Simulation summary

GGA-PBE gives RhCu [P-6m2] a lowest optical phonon at the zone centre (negative if imaginary) of 107.7 cm⁻¹. GGA-PBEsol predicts that the (11-20) surface of CoAl2 [P-3m1] (6.9 Å film) has a mean distance to the nearest neighbour of 2.375 Å, a distance between the film's outermost nuclei of 5.597 Å and a shortest distance between two atoms of 2.328 Å.